Ca7Ag24PdF48 (space group Cm) by r2SCAN (remark: the magnetic order is undecided) => magnetic moment 0.10 μB/atom
TiGaSb (space group P4/nmm, #129) by r2SCAN (remark: the magnetic order is undecided) => magnetic moment 0.17 μB/atom
bcc Na, spin polarisation off by r2SCAN => E<sub>f</sub> 0.00 eV atom⁻¹
Li<sub>2</sub>V<sub>7</sub>Si<sub>4</sub>S<sub>16</sub> (space group P1, #1) by r2SCAN+rVV10 => incompressibility 70 GPa
Hf2Ta2Cu2Ge2Si4SeS (space group P4/nmm) by r2SCAN => E<sub>f</sub> -0.65 eV atom⁻¹
BeZnGa<sub>2</sub>As<sub>2</sub>Te<sub>2</sub> (space group P222<sub>1</sub>, #17), (201) surface plane by r2SCAN => surface formation energy 0.54 J m-2
Li3Mg2TaO6 (space group Fddd) by r2SCAN => E<sub>f</sub> -2.81 eV atom⁻¹
DyAu2Al2 (space group P4/nmm), (112) surface by r2SCAN (remark: on (112), with the saddle 0.09 eV below the gas) => r2SCAN activation energy for NH<sub>3</sub> dissociation from the gas phase 0.00 eV
KScHf<sub>3</sub>CN<sub>4</sub> (space group R3m, #160), (0001) surface plane by r2SCAN => surface formation energy 0.80 J m-2
Al3RuO6 (space group R-3c), (0001) surface by r2SCAN => surface formation energy 1.95 J m-2
Lu2SeS2 (space group Immm) by r2SCAN+rVV10 => incompressibility 59 GPa
CuO (space group P-1) by r2SCAN+U+rVV10 => incompressibility 132 GPa
Sc2TiN3 (space group P4/nmm) by r2SCAN => magnetic moment 0.00 μB/atom
LiRuO<sub>3</sub> (space group C2/m, #12) by r2SCAN => E<sub>f</sub> -1.46 eV atom⁻¹
Ba16Hf8S35 (space group P1) by r2SCAN+rVV10 => mass density 4.97 g/cc, decomposition energy (negative if stable) 20 meV atom⁻¹, crystal binding energy relative to isolated atoms 5.47 eV atom⁻¹
Sr<sub>2</sub>BiSbO<sub>6</sub> (space group P2<sub>1</sub>/c, #14), (010) surface plane by G0W0 from r2SCAN, with the vacuum from r2SCAN => ionisation potential of the most stable crystal face from one-shot GW 5.96 eV, E<sub>vac</sub> − E<sub>CBM</sub> (G_0W_0) 2.27 eV
HfSnO4 (space group Cmmm) by r2SCAN+rVV10 => atomic volume 12.3 Å³/atom
Sc<sub>3</sub>Sb<sub>2</sub>Se (space group Immm, #71), (010) surface plane by r2SCAN => WF 3.54 eV
Ba<sub>2</sub>P<sub>2</sub>S<sub>6</sub> (space group P-1, #2) by r2SCAN+rVV10 => magnetic moment 0.00 μB/atom
Ag<sub>15</sub>Ge<sub>2</sub>P<sub>15</sub>N<sub>32</sub> (space group I-4, #82) by HSE06 => atomic volume 11.1 Å³/atom
Pb<sub>3</sub>Ta<sub>4</sub>O<sub>13</sub> (space group R3m, #160) by r2SCAN => magnetic moment 0.00 μB/atom
LuNi (space group Pnma, #62) by r2SCAN => atomic volume 18.5 Å³/atom
ThFe<sub>2</sub>P<sub>2</sub> (space group Pnma, #62) by HSE06 => calculated E<sub>g</sub> (direct) 0.96 eV, calculated band gap including spin-orbit coupling 0.87 eV
TlBaBiTeO6 (space group F-43m) by r2SCAN => incompressibility 129 GPa
ordered Ba<sub>0.5</sub>Sr<sub>2.5</sub>VO<sub>8</sub>As (space group P-1, #2) by r2SCAN (remark: without LO-TO splitting) => highest phonon wavenumber at q = 0 (without LO–TO splitting) 895 1/cm
Ni<sub>2</sub>B (space group I4/mcm, #140), (211) surface plane, slab: large by r2SCAN => r²SCAN adsorption energy of COOH -1.31 eV, r²SCAN adsorption energy of HCOO -1.71 eV, r2SCAN adsorption energy difference (COOH minus HCOO) 0.41 eV
BiCu<sub>2</sub>O<sub>4</sub> (space group I4<sub>1</sub>/a, #88), (100) surface plane by PBEsol => surface formation energy 0.97 J m-2
RaB2O4 (space group R-3), (10-14) surface by r2SCAN+rVV10 => surface formation energy 0.62 J m-2
spinel CdIn2Se4 (space group Fd-3m) by r2SCAN+rVV10 => mass density 5.92 g/cc, decomposition energy (negative if stable) -21 meV atom⁻¹, crystal binding energy relative to isolated atoms 3.20 eV atom⁻¹; vs observed: CdIn2Se4 (tetragonal pseudocubic, P-42m): density 5.54 g/cm³
Ag<sub>16</sub>Cd<sub>7</sub>PdGe<sub>8</sub>S<sub>32</sub> (space group P1, #1), spin polarisation off by r2SCANh => mass density 4.82 g/cc
Ca<sub>5</sub>Bi<sub>2</sub>I<sub>4</sub> (space group P2/m, #10) by a fit to the RPA's screening (on r2SCAN's bands) => range-separation parameter μ 1.13 Å⁻¹
Sr<sub>32</sub>Mg<sub>16</sub>AlP<sub>31</sub> (space group Cm, #8) by LAK (remark: the magnetic order is undecided) => largest local moment 0.35 Bohr magnetons, magnetization 0.01 T